Computed values

Crystal; Symmetry; Method; Result
cubic NiPd5Se8; F-43m; r²SCAN; "unscreened Drude plasma frequency ħω_p 2.94 eV; position of the lowest plasmon resonance 19.18 eV; −Re(ε)/Im(ε) at a wavelength of 633 nm 0.49; αs (opaque sample) 40 %; visible light transmittance of a 10 nm film 33 %; absorptive part ε2 of the interband dielectric function averaged from 800 to 2500 nm 39"
monoclinic Y3BiSe6; P2_1/m; r2SCAN+rVV10; "electron effective mass for density of states calculations 2.2 m_0; effective conduction band density of states (300 K) 8.1e+19 cm⁻³; ΔE to next CB 0.05 eV; hole effective mass 1.2 m_0; valence band DOS mass 1.7 m_0; valence-band effective DOS at 300 K 5.7e+19 cm⁻³"
monoclinic Tl2YAcS4; P2/m; r2SCAN+rVV10 shifted to the HSE06 gap; "calculated absorption onset relative to the band gap 0.93 eV; optical absorption edge at 10 μm⁻¹ (direct transitions only) 3.78 eV; α_direct at λ = 589 nm 0.00 per μm; photovoltaic efficiency limit of a 0.5 μm film from direct optical transitions 3.6 %"
monoclinic NaSbSe2; C2/c; r2SCAN+rVV10; cell volume per atom 26.4 Å^3/atom
cubic NbFeOsAl; F-43m; r2SCAN shifted to the HSE06 gap; "α_direct at λ = 589 nm 29 per μm; photovoltaic efficiency limit of a 0.5 μm film from direct optical transitions 26.2 %"
orthorhombic Bi3CoO6; Cmc2_1; r2SCAN+U; "electric field gradient Vzz at Co -8.25 ×10²¹ V/m²; cobalt electric field gradient (EFG) asymmetry parameter 0.30; unsigned quadrupole coupling constant (QCC) of Co 83.7 MHz; highest NQR transition frequency for Co 17.8 MHz"
monoclinic K2Ag4Se3; C2/m; r²SCAN; "B/G ratio 2.56; longitudinal sound velocity 3.01 km/s; transverse speed of sound 1.53 km/s; Debye sound velocity vD 1.71 km/s; θD 174 K; κL,min 0.39 W/mK"
Ba6AgAu5; Immm; r²SCAN; electronic density of states at the Fermi level N(EF) 0.87 per eV per atom
cubic NiTi2S4; Fd-3m; r²SCAN; "R(450 nm) 38 %; R(550 nm) 32 %; R(633 nm) 50 %; R(650 nm) 54 %"
AlSCl; C2/m; r2SCAN+rVV10 shifted to the HSE06 gap; "principal refractive index at 589 nm (axis inclined 48° to c) 1.91; refractive index at 589 nm in a direction 20° from the a axis 1.96; refractive index for 589 nm light polarised parallel to the b-axis 1.97"
tetragonal Y2NbNi9; P4/mmm; r²SCAN; "R(450 nm) 62 %; R(550 nm) 60 %; R(633 nm) 62 %; R(650 nm) 62 %"
tetragonal Mg2Rh5GaP2; P4/mbm; r²SCAN; "phosphorus 3p occupation number per atom 3.5; occupied P 3p band center relative to the Fermi level -6.18 eV"
orthorhombic MnB4; Immm; r²SCAN; "mean Bader basin volume V_Bader of Mn 7.8 Å3; mean Bader basin volume V_Bader of B 7.1 Å3"
monoclinic Ba3MnSb2O9; C2/c; r2SCAN+U; energy offset ΔE to the next same-spin valence band 0.00 eV
rhombohedral Li8HgGa2; R-3m; r²SCAN; "color coordinate L* 92; a* -12; CIE b* 35; C* (CIELAB color) 37"
triclinic C10H18N4O4S3; P-1; r2SCAN+rVV10; "average QTAIM charge of C 0.55 e; average QTAIM charge of H 0.07 e; average QTAIM charge of O -1.04 e; average QTAIM charge of N -0.98 e; average QTAIM charge of S 0.43 e"
monoclinic Cs2S5O16; P2_1; r²SCAN; formation energy -1.49 eV atom⁻¹
Ra2InO3F; P4/nmm; r²SCAN; VB1–VB2 splitting 0.00 eV
Y2Sc; I4/mmm; r²SCAN; "electric field gradient Vzz at Y 1.45 ×10²¹ V/m²; yttrium electric field gradient (EFG) asymmetry parameter 0.00; electric field gradient Vzz at Sc 0.42 ×10²¹ V/m²; scandium electric field gradient (EFG) asymmetry parameter 0.00; unsigned quadrupole coupling constant (QCC) of Sc 2.21 MHz; highest NQR transition frequency for Sc 0.474 MHz"
monoclinic PbGdF5; C2/c; r²SCAN; gadolinium site moment 6.87 μB
monoclinic Li3Np2PuSe6; C2/m; r²SCAN; conduction-band effective mass 7.30 m_0
Zr10GeBi6; P-31m; r²SCAN; "color coordinate L* 75; a* 1; CIE b* 4; C* (CIELAB color) 4"
orthorhombic Cs2SnAs; Pbcm; r2SCAN+rVV10; "electric field gradient Vzz at Sn 11.6 ×10²¹ V/m²; tin electric field gradient (EFG) asymmetry parameter 0.45; electric field gradient Vzz at As -19.6 ×10²¹ V/m²; arsenic electric field gradient (EFG) asymmetry parameter 0.12; unsigned quadrupole coupling constant (QCC) of As 147 MHz; highest NQR transition frequency for As 73.8 MHz"
monoclinic KAmHfZrO6; Cm; r²SCAN; formation energy -3.30 eV atom⁻¹
KMnVTe3; P21/m; r2SCAN+rVV10; "minimum Mn–Te interatomic distance 2.63 angstrom; minimum V–Te interatomic distance 2.65 angstrom; minimum K–Te interatomic distance 3.50 angstrom"
trigonal Mg3Ag2Au; P-3m1; r²SCAN; "average QTAIM charge of Mg 1.58 e; average QTAIM charge of Ag -1.31 e; average QTAIM charge of Au -2.12 e"
monoclinic CsNpSe2F; P2_1/m; r2SCAN+rVV10; magnetic moment 0.00 μB/atom
rhombohedral SrSiF; R-3m; r²SCAN; r2SCAN gap without SOC 1.14 eV
rhombohedral KCeSeS; R3m; r2SCAN+rVV10; "minimum Ce–S interatomic distance 2.88 angstrom; minimum Ce–Se interatomic distance 2.98 angstrom; minimum K–Se interatomic distance 3.28 angstrom"
tetragonal Pd9AuSn2; P4/mmm; r²SCAN; "mean Bader basin volume V_Bader of Pd 15.8 Å3; mean Bader basin volume V_Bader of Au 17.6 Å3; mean Bader basin volume V_Bader of Sn 15.3 Å3"
tetragonal Sr5Te4Se; I4/mmm; r2SCAN shifted to the HSE06 gap with spin–orbit coupling; "calculated absorption onset relative to the band gap 0.72 eV; optical absorption edge at 10 μm⁻¹ (direct transitions only) 3.35 eV; α_direct at λ = 589 nm 0.00 per μm; photovoltaic efficiency limit of a 0.5 μm film from direct optical transitions 4.8 %"
trigonal Cr3TeI7; P3m1; r2SCAN+U+rVV10; "chromium site moment 3.27 μB; tellurium site moment -0.34 μB"